Computed values

| crystal | space group | system | theory | remark | result |
|---|---|---|---|---|---|
| NbIr8 | I4/mmm | (110) surface, 17.4 Å film | HSE06 | - | near-Fermi-level density of states (DOS, window half-width ≈ 0.2 eV) 0.742 states/eV per atom |
| Y5ScN6 | C2/m | P(N) (site 2 of 2), 1 in every 24 substituted | r2SCAN | - | energy of substitution 2.29 eV |
| ScAsSe | I4/mmm | C(i)⁰, 30-atom cell, μ_i = μ_i(pure element) | r²SCAN+D3(BJ) | doubtful | energy of formation 4.26 eV |
| Pt2Si3 | P6_3/mmc | Au(Pt), 1 in every 16 substituted | r²SCAN+rVV10 | - | near-Fermi-level density of states (DOS, window half-width ≈ 0.4 eV) 0.259 states/eV per atom |
| La5AuSn2 | Pbam | Ge(Sn), 1 in every 8 substituted | HSE06 | - | energy of substitution 0.21 eV |
| KLi2AcBi2(11-20) | P-3m1 | film thickness 7.3 Å | PBEsol | - | calculated minimum direct energy gap 0.438 eV |
| Cs3SbTe3 | R3m | Ge(Sb), 1 in every 4 substituted | PBE0 | - | calculated largest energy gap near the Fermi level 1.786 eV; calculated electronic gap between occupied and empty levels 1.786 eV; net spin magnetisation per cell 1 μB; largest on-site spin moment 0.191 μB |
| RhNi4Al5(110) | P4/mmm | film thickness 8.2 Å | PBEsol | - | γ_surf 1.85 J m⁻² |